DFT results

1. O vacancy with 2 N in place of 2 O beside it near the interface of monoclinic HfO2(001) on amorphous SiO2, d = 0.2 Å from interface 1 into m-HfO₂: r²SCAN (remark: one site in one model; a metastable level in HSE06; the defect moves or rebonds away from this site; includes a wider rearrangement of the stack; the same calculation in HSE06 missed its lab check) transition level above valence band of monoclinic HfO2 (+1/0) 1.71 eV, transition level above valence band of monoclinic HfO2 (0/-1) 4.58 eV, transition level above valence band of monoclinic HfO2 (-1/-2) 3.42 eV